At the r2SCAN+rVV10 level, the etch step *InF + F2(g) → *InF-F + F (on 1 P), where F is shared with In (F2 splitting its F-F bond; once the site has reacted with 1 F2) on bare InP(110) (1.47 nm² cell) (remark: the saddle covers only a later part of the step) shows a ZPE correction to E_a, referenced to the start of the path of 0.00 eV and a ΔZPE‡ (separated reactants → TS) of 0.04 eV. At the LAK on r2SCAN geometries level, an O atom (bonded to 3 Ga; 3.63 Å from the defect) at interstitial H (charge +1; as a hydroxyl; nearest metals Ga at 2.4 Å, Ga at 2.6 Å, Zn at 2.6 Å, Ga at 2.6 Å and Zn at 3.2 Å) in amorphous gallium zinc oxide with an atomic Ga:Zn ratio of 2:1 (remark: such values missed their lab check; a learned potential made the glass; the sign means little, as η is near 1) shows a C_Q(¹⁷O) of -4.32 MHz. According to LAK on r2SCAN geometries, a Zn atom (bonded to 4 O; 3.29 Å from the defect) (the lower in coupling of 2 such) at an O vacancy with one H 2.0 Å away (charge -1; as H on metal; the missing O was bonded to 1 In and 3 Zn; the metals nearest to the vacant site are In at 1.6 Å, Zn at 1.9 Å, Zn at 2.1 Å, Zn at 2.6 Å and Zn at 3.3 Å) in amorphous In-Zn oxide (In:Zn = 1:1) (remark: such values missed their lab check; a learned potential made the glass; it may ionize in a larger cell; metals trap two of the electrons, and in HSE06 such forms are almost never as stable as charge +1) has a ⁶⁷Zn NQCC (C_Q) of 18.8 MHz. According to r2SCAN+rVV10 with PBEsol's Born charges and ε∞, perovskite SrTiO3 with 4 Sr replaced by Ba and 4 Ti by Zr in a supercell of 8 formula units (single quasirandom supercell, lattice fixed at its zero-stress parameters, P1 symmetry, a ≤ b ≤ c in pseudocubic notation, single-domain state at 0 K) (remark: this method missed its lab check; the cell is polar, so this may be a frozen ferroelectric's response; omits the quantum motion that keeps real SrTiO3 non-polar) has an isotropic average of the static dielectric tensor of 60.8, a static dielectric constant ε_0 in the a direction of 63.2, a total (electronic + ionic) dielectric constant along b of 63.2 and a static permittivity parallel to the c axis of 56.1.